- gaseous RhH(PF3)4⁺, doublet, cation of: hydridotetrakis(trifluorophosphine)rhodium: ωB97X-D3(BJ) maximum bond angle θ(P-Rh-P) 156 °